DFT results

| compound | case | functional | remark | result |
|---|---|---|---|---|
| Mo(110) (clean surface) | Zn atom (bonded to 4 Mo of the surface) of the adsorbed product of the step ZnEt* → Zn* + Et* (earlier: ZnEt2 dissociates at its bond to Et), adsorption density 0.89 nm⁻² | r2SCAN ΔSCF on r2SCAN+rVV10 geometries | not checked against measurements; the product may have lower forms | core-level Zn 2p3/2 binding-energy shift (relative to Zn bonded to 2 C in gaseous ZnEt2, after adding the adsorbate-free surface's work function) -2.72 eV; initial-state part of the Zn 2p3/2 shift (relative to Zn bonded to 2 C in gaseous ZnEt2, after adding the adsorbate-free surface's work function) 0.72 eV; final-state (screening) part of the Zn 2p3/2 shift (relative to Zn bonded to 2 C in gaseous ZnEt2, after adding the adsorbate-free surface's work function) -3.44 eV |
| hydroxylated wurtzite ZnO(0001) (5.6 bridging OH/nm²) | surface Zn atom (bonded to 3 O, and to N of the adsorbate; 1.1 Å below the adsorbate-free surface's top heavy atom) beside the adsorbed product of the step O-H* + Hf(NMe2)4 → O-Hf(NMe2)3* + HNMe2, adsorption density 0.92 nm⁻² | HSE06 ΔSCF on r2SCAN+rVV10 geometries | its lab check passed, but had no case like this; the slab has an unscreened polarization field; the slab's own field lowers the top's lines by roughly 0.2 eV against the substrate's; the product may have lower forms | core-level Zn 2p3/2 binding-energy shift (relative to the substrate's own line) 0.22 eV |
| bare a-InGaZnO4 surface | surface Zn atom (bonded to 3 O, and to N of the adsorbate; 1.5 Å below the adsorbate-free surface's top heavy atom) beside intact adsorbed ZrCp(NMe2)3, adsorption density 0.86 nm⁻² | HSE06 ΔSCF on r2SCAN+rVV10 geometries | its lab check passed, but had no case like this; one small patch, and a learned potential made the glass; at best metastable, as a reacted form is lower | core-level Zn 2p3/2 binding-energy shift (relative to the substrate's own line) -0.04 eV |
| bare NiSi (010) substrate (Pnma axes, b < a, c) | Zn atom (in C2H5Zn; bonded to C, and to 2 Si and 2 Ni of the surface) of reacted ZnEt2 (split into C2H5Zn (on Ni and Si) and C2H5 (on Si)), adsorption density 0.44 nm⁻² | PBEsol ΔSCF on r2SCAN+rVV10 geometries | not checked against measurements; the thin slab distorts; the surface is metastable, as it has a lower form; other products may be lower | core-level Zn 2p3/2 binding-energy shift (relative to Zn bonded to 2 C in gaseous ZnEt2, after adding the adsorbate-free surface's work function) -2.37 eV |
| gaseous bis(acetylacetonato)zinc (Zn(acac)2) | Zn atom (bonded to 4 O), gas phase, single molecule | PBEsol ΔSCF on r2SCAN+rVV10 geometries | its lab check passed, but lacked some of these elements | core-level Zn 2p3/2 binding-energy shift (relative to Zn bonded to 2 C in gaseous ZnMe2) -1.61 eV |
| α-cristobalite SiO2(101) with 4.9 single silanols per nm² | Zn atom (in C2H7HfO3Zn; bonded to 2 O and C) of the adsorbed product of the step Hf-O-H* + ZnEt2 → Hf-O-ZnEt* + C2H6 (earlier: HfCl4 binds at O-H and loses Cl as HCl, then H2O replaces the grafted group's Cl with OH, releasing HCl (three times)), coverage 0.61 per nm² | HSE06 ΔSCF on r2SCAN+rVV10 geometries | not checked against measurements; the product may have lower forms | core-level Zn 2p3/2 binding-energy shift (relative to Zn bonded to 2 C in gaseous ZnEt2) -0.23 eV |
| Al(111) (clean surface) | Zn atom (bonded to 2 C, and to 2 Al of the surface) of intact adsorbed ZnEt2, adsorption density 0.91 nm⁻² | RPBE ΔSCF on r2SCAN+rVV10 geometries | not checked against measurements; at best metastable, as a reacted form is lower | core-level Zn 2p3/2 binding-energy shift (relative to Zn bonded to 2 C in gaseous ZnEt2, after adding the adsorbate-free surface's work function) -3.03 eV |
| bare zinc-blende ZnS(110) | surface Zn atom (bonded to 3 S; 0.5 Å below the surface's top heavy atom; one of 6 alike) | r2SCAN ΔSCF on r2SCAN+rVV10 geometries | its lab check passed, but had no case like this | core-level Zn 2p3/2 binding-energy shift (relative to the substrate's own line) 0.34 eV; initial-state part of the Zn 2p3/2 shift (relative to the substrate's own line) 0.10 eV; final-state (screening) part of the Zn 2p3/2 shift (relative to the substrate's own line) 0.24 eV |
| clean α-Al2O3(0001) surface | Zn atom (in C2H5Zn; bonded to C, and to 3 O of the surface) of reacted ZnEt2 (split into C2H5Zn (on O) and C2H5 (on Al)), adsorption density 0.73 nm⁻² | r2SCAN ΔSCF on r2SCAN+rVV10 geometries | not checked against measurements; other products may be lower | core-level Zn 2p3/2 binding-energy shift (relative to Zn bonded to 2 C in gaseous ZnEt2) -1.73 eV; initial-state part of the Zn 2p3/2 shift (relative to Zn bonded to 2 C in gaseous ZnEt2) -1.00 eV; final-state (screening) part of the Zn 2p3/2 shift (relative to Zn bonded to 2 C in gaseous ZnEt2) -0.73 eV |